First-principles data

Q: What does DFT (PBE) give for Ga₂In₃P₅ [I4̄m2]?
A: The bulk modulus is 66 GPa.

Q: What does PET-OMAD-S (machine-learned potential) give for In₂PSb [R3m]?
A: The bulk modulus is 50 GPa.

Q: What does MACE-MPA-0 (machine-learned potential) give for ZrHfAs₄ [Pmn2₁]?
A: The bulk modulus is 109 GPa.

Task: estimate the Stillinger-Weber (force field) result for Cd₆Te₃S₂Se [Cm].
Answer: bulk modulus 49 GPa

Task: estimate the MACE-MPA-0 (machine-learned potential) result for Sn₂CuPt [P3̄m1].
Answer: bulk modulus 83 GPa

Q: What does DFT (PBE) give for SiSn [Fm3̄m]?
A: The bulk modulus is 67 GPa.

Q: What does DFT (PBE) give for Al6P3SbAs2 [C2]?
A: The bulk modulus is 70 GPa.

Q: What does DFT (PBEsol) give for Pb₃Al [Pm3̄m]?
A: The bulk modulus is 48 GPa.

Task: estimate the rev-vdW-DF2 result for As₂SeS₂ [Cm].
Answer: bulk modulus 32 GPa

Q: What does PET-OMAD-S (machine-learned potential) give for Cu7Au2Zn3 [P321]?
A: The bulk modulus is 137 GPa.

Task: estimate the r2SCAN+rVV10 result for TiZrPbSnO₆ [R3m].
Answer: bulk modulus 137 GPa

Q: What does MACE-MPA-0 (machine-learned potential) give for In5As4Sb [I-4m2]?
A: The bulk modulus is 49 GPa.

Task: estimate the MACE-MPA-0 (machine-learned potential) result for Ga₂In₄P₃Sb₂As [Cm].
Answer: bulk modulus 55 GPa

Q: What does SevenNet-0 (machine-learned potential) give for Nb₈C₇N [P3̄m1]?
A: The bulk modulus is 293 GPa.

Q: What does DFT (PBE) give for Al₆MoTi [C2/m]?
A: The bulk modulus is 123 GPa.

Q: What does SevenNet-l3i5 (machine-learned potential) give for Pt₂Ni₄Si₃ [Amm2]?
A: The bulk modulus is 171 GPa.

Task: estimate the MACE-MPA-0 (machine-learned potential) result for Al₄PAs₃ [I4̄2m].
Answer: bulk modulus 89 GPa

Q: What does PET-OMAD-S+D3(BJ) (machine-learned potential) give for WMo₃O₈ [P6̄m2]?
A: The bulk modulus is 100 GPa.

Task: estimate the Stillinger-Weber (force field) result for HgCdZn₂Se₄ [P4̄2m].
Answer: bulk modulus 59 GPa

Task: estimate the DFT (PBEsol) result for Ba₂K₅Sb₃ [I4/mmm].
Answer: bulk modulus 16 GPa

Task: estimate the SevenNet-l3i5 (machine-learned potential) result for Li₃NaB₄O₈ [P1].
Answer: bulk modulus 51 GPa

Q: What does PET-MAD-S 1.6 (machine-learned potential) give for HgCd₃Pb₂Se₂Te₄ [Cm]?
A: The bulk modulus is 31 GPa.

Task: estimate the SevenNet-l3i5 (machine-learned potential) result for V₂NbTaP₄ [Cm].
Answer: bulk modulus 166 GPa

Task: estimate the PET-OMAD-S (machine-learned potential) result for WGeSi [I4mm].
Answer: bulk modulus 200 GPa

Q: What does PET-MAD-S 1.6 (machine-learned potential) give for Hf2Nb3WN6 [P3m1]?
A: The bulk modulus is 261 GPa.

Task: estimate the DFT (PBEsol) result for AlYGaScN₄ [Pm].
Answer: bulk modulus 149 GPa

Task: estimate the DFT-LDA result for AsPI₆ [R3].
Answer: bulk modulus 19 GPa

Q: What does PET-OMAD-S (machine-learned potential) give for NbTiGe₂ [Cmmm]?
A: The bulk modulus is 136 GPa.

Task: estimate the DFT (PBE) result for ScNb2VB4 [Amm2].
Answer: bulk modulus 218 GPa

Task: estimate the DFT (PBE) result for AlInSb₂ [P4̄m2].
Answer: bulk modulus 44 GPa

Task: estimate the MACE-MPA-0 (machine-learned potential) result for InAl₅N₂P₄ [Pm].
Answer: bulk modulus 98 GPa

Task: estimate the r2SCAN meta-GGA result for TaFe [Pm-3m].
Answer: bulk modulus 204 GPa